Q: What does r²SCAN give for antiperovskite InSm3N?
A: The density of states within about 0.4 eV of the Fermi level is 1.993 states/eV per atom, the spin polarisation near the Fermi level is 67.23 % and the largest spin moment on one atom is 5.276 μB.

Task: estimate the HISS result for La substituting for Ba in Ba2Au3AgGa4 (space group C222) (1 in 6).
Answer: density of states within about 0.4 eV of the Fermi level 0.436 states/eV per atom

Q: What does WC give for TiRhP (space group P31m)?
A: The density of states within about 0.4 eV of the Fermi level is 0.684 states/eV per atom.

Task: estimate the optPBE-vdW result for Ga2Zn2LaCa2 (space group R-3m).
Answer: density of states within about 0.4 eV of the Fermi level 0.605 states/eV per atom

Task: estimate the LDA result for PtSr2I (space group P21/m).
Answer: density of states within about 0.4 eV of the Fermi level 0.384 states/eV per atom

Q: What does HSE06 give for a neutral antimony monovacancy (V_Sb) in YLaSbO2 (space group I4mm) (calculated in a cell of 25 atoms) (remark: doubtful: the cell's symmetry or starting geometry may have kept it from a lower structure)?
A: The density of states within about 0.4 eV of the Fermi level is 0.202 states/eV per atom.

Task: estimate the rev-vdW-DF2 result for 2H-NbS2 (space group P63/mmc).
Answer: density of states within about 0.4 eV of the Fermi level 0.715 states/eV per atom

Q: What does HSE06 give for AuAg2Sn2 (space group I4mm)?
A: The density of states within about 0.4 eV of the Fermi level is 0.312 states/eV per atom.

Task: estimate the HSEsol result for a neutral titanium monovacancy (V_Ti) in Pd4Ti3 (space group R-3) (calculated in a cell of 28 atoms).
Answer: density of states within about 0.4 eV of the Fermi level 0.637 states/eV per atom

Q: What does LDA give for Br substituting for S in AgZn2MnS4 (space group I-42m) (1 in 16)?
A: The density of states within about 0.4 eV of the Fermi level is 0.259 states/eV per atom, the spin polarisation near the Fermi level is 99.13 %, the net spin moment of the cell is 17 μB and the largest spin moment on one atom is 3.975 μB.

Q: What does MS0 give for iodine substituting for selenium (I_Se) (next to 1 Nb and 2 Zr) in a sheet of NbZr2Se6 (on 1 of 18 sublattice sites) (remark: doubtful: the cells may differ in a second way, such as a distortion that only some of them made, so their differences needn't come from the stated change)?
A: The density of states within about 0.4 eV of the Fermi level is 0.416 states/eV per atom.

Q: What does PBEsol give for barium substituting for calcium (Ba_Ca) in NiCaAsN (space group P4/nmm) (on 1 of 8 sublattice sites)?
A: The density of states within about 0.4 eV of the Fermi level is 0.388 states/eV per atom.